Simulation summary

F-terminated Si(100)-(2×1) (one F per dimer atom), intact adsorbed ZrCp(NMe2)3, 0.85 nm⁻² coverage; r2SCAN on r2SCAN+rVV10 geometries (remark: at best metastable, as a reacted form is lower); adsorption-induced vacuum level shift ΔE_vac (relative to the surface without adsorbate) -1.63 eV
Fe-substituted AlN in the layered hexagonal phase, kept flat, with Fe at 8.33% cation-site occupancy, cell and ions relaxed to zero stress, single Al44Fe4N48 SQS cell; r2SCAN (remark: not checked against measurements); a-axis lattice constant 3.305 Å; c lattice parameter 4.164 Å
Ir(CH2CCH2)(CO)3(a) → Ir(CO)3(a) + CH2CCH2(a) on Ir(111) precovered with 6.2 × 10¹⁴ CH3C/cm², slab area 1.61 × 10⁻¹⁴ cm² per cell; RPBE//rev-vdW-DF2 (remark: an adsorbed state may be short-lived); Ea from the adsorbed reactant 0.30 eV
ZnSe, selenium-site arsenic, q = -1, defect density 1×10²⁰ cm⁻³, without phonon-carrier scattering; PBEsol (partly with r2SCAN force constants) + T-matrix and Boltzmann transport (remark: the same calculation in r2SCAN missed its lab check on dopants that give free carriers; the defect's scattering is probably a little low; the change in the bonds probably reaches beyond the atoms calculated); kL (T = 200 K) 27.6 W/m-K; kL (T = 400 K) 12.4 W/m-K; kL (T = 600 K) 7.57 W/m-K